adsorbate-free Mo(110), surface Mo atom (bonded to 10 Mo, and to 2 C of the adsorbate; level with the adsorbate-free surface's top heavy atom; one of 2 alike) beside reacted C2H4 (split into C2H2 (on Mo) and 2 × H (on Mo)), coverage 0.89 per nm² | r2SCAN+rVV10 (remark: other products may be lower) | shortest Mo–Mo bond 2.58 Å | length of the longest molybdenum–molybdenum bond 3.19 Å | closest Mo–C contact distance to the adsorbate 2.19 Å | d_max(Mo–C_ads) 2.23 Å